DFT results

[DFT-r2SCAN] vanadium disilicide (P6222), N_i diffusion, at the highest-energy saddle point for 3D diffusion, N coordinated by 3 Si and 1 V: shortest nitrogen-silicon distance = 1.81 Å, shortest nitrogen-vanadium distance = 1.84 Å, N offset from the nearest ideal V position = 1.53 Å, nitrogen hopping distance = 1.56 Å